Calculated properties

| Crystal | Case | Method | Remark | Result |
|---|---|---|---|---|
| gaseous i-C3F7 | name: heptafluoroisopropyl radical | G0W0@ωB97X-D3(BJ)//ωB97X-D3(BJ) | not checked against measurements | IE of occupied level 7, numbered from the top with degenerate levels merged 17.9 eV; IE of occupied level 8, numbered from the top with degenerate levels merged 18.8 eV; IE of occupied level 9, numbered from the top with degenerate levels merged 20.5 eV; IE of occupied level 10, numbered from the top with degenerate levels merged 21.0 eV; IE of occupied level 11, numbered from the top with degenerate levels merged 21.5 eV; IE of occupied level 12, numbered from the top with degenerate levels merged 21.7 eV |
| gaseous W(OH)2 | name: dihydroxotungsten | G0W0@ωB97X-D3(BJ)//ωB97X-D3(BJ) | not checked against measurements; a ground state's spin is unsure | IE of occupied level 7, numbered from the top with degenerate levels merged 19.5 eV; IE of occupied level 8, numbered from the top with degenerate levels merged 30.7 eV; IE of occupied level 9, numbered from the top with degenerate levels merged 31.4 eV |
| gaseous Se(NMe2)(OH) | name: (dimethylamido)(hydroxo)selenium | G0W0@ωB97X-D3(BJ)//ωB97X-D3(BJ) | - | IE of occupied level 7, numbered from the top with degenerate levels merged 14.3 eV; IE of occupied level 8, numbered from the top with degenerate levels merged 15.5 eV; IE of occupied level 9, numbered from the top with degenerate levels merged 15.7 eV; IE of occupied level 10, numbered from the top with degenerate levels merged 16.0 eV; IE of occupied level 11, numbered from the top with degenerate levels merged 16.9 eV; IE of occupied level 12, numbered from the top with degenerate levels merged 19.7 eV |
| gaseous GeMe3(OPh) | name: trimethyl(phenoxy)germane | G0W0@ωB97X-D3(BJ)//ωB97X-D3(BJ) | - | IE of occupied level 7, numbered from the top with degenerate levels merged 12.5 eV; IE of occupied level 8, numbered from the top with degenerate levels merged 13.3 eV; IE of occupied level 9, numbered from the top with degenerate levels merged 14.0 eV; IE of occupied level 10, numbered from the top with degenerate levels merged 14.0 eV; IE of occupied level 11, numbered from the top with degenerate levels merged 14.4 eV; IE of occupied level 12, numbered from the top with degenerate levels merged 14.6 eV |